DFT results

| Compound | Symmetry | Functional | Maximum site-projected spin moment [Bohr magnetons] |
|---|---|---|---|
| BiMnS3 | C2/m | rev-vdW-DF2 | 2.576 |